Computed values

Tl (space group P6₃/mmc, hexagonal), biaxially strained by +1% in the (0001) plane / PBE (remark: doubtful) / strain energy 0.712 meV per atom